First-principles data

r2SCAN run on ZrAgInSn [Pmmm] finished: mean Bader charge (Zr) = 1.27 e, mean Bader charge (Ag) = -0.55 e, mean Bader charge (In) = -0.19 e, mean Bader charge (Sn) = -0.54 e
r2SCAN run on NaLi₂PO₄ [Pnma] finished: mean Bader charge (Na) = 0.88 e, mean Bader charge (Li) = 0.90 e, mean Bader charge (P) = 3.87 e, mean Bader charge (O) = -1.64 e
r2SCAN run on Ta₃Ni₄ [I4/mmm] finished: mean Bader charge (Ta) = 0.89 e, mean Bader charge (Ni) = -0.67 e
r2SCAN run on Ca₂MgAg₃ [P-3m1] finished: mean Bader charge (Ca) = 1.35 e, mean Bader charge (Mg) = 1.37 e, mean Bader charge (Ag) = -1.36 e
r2SCAN+rVV10 run on RbYTe₂ [P6₃/mmc] finished: mean Bader charge (Rb) = 0.78 e, mean Bader charge (Y) = 1.89 e, mean Bader charge (Te) = -1.33 e
r2SCAN run on Hf₄AlSi [I422] finished: mean Bader charge (Hf) = 0.75 e, mean Bader charge (Al) = -0.72 e, mean Bader charge (Si) = -2.30 e
r2SCAN run on Pt₅Ge [P-1] finished: mean Bader charge (Pt) = -0.17 e, mean Bader charge (Ge) = 0.87 e
r2SCAN+U run on FeV₃O₈ [P-1] finished: mean Bader charge (Fe) = 1.97 e, mean Bader charge (V) = 2.27 e, mean Bader charge (O) = -1.10 e
r2SCAN run on CoPtZn2 [P4/mmm] finished: mean Bader charge (Co) = 0.22 e, mean Bader charge (Pt) = -1.02 e, mean Bader charge (Zn) = 0.40 e
r2SCAN run on CaLaCu₂Ga₂ [P-3m1] finished: mean Bader charge (Ca) = 1.40 e, mean Bader charge (La) = 1.45 e, mean Bader charge (Cu) = -0.73 e, mean Bader charge (Ga) = -0.69 e
r2SCAN run on Cu₂Ti₃O₈ [C2/m] finished: mean Bader charge (Cu) = 1.25 e, mean Bader charge (Ti) = 2.30 e, mean Bader charge (O) = -1.18 e
r2SCAN+U+rVV10 run on RbBa₂MnCl₈ [P-1] finished: mean Bader charge (Rb) = 0.89 e, mean Bader charge (Ba) = 1.61 e, mean Bader charge (Mn) = 1.60 e, mean Bader charge (Cl) = -0.71 e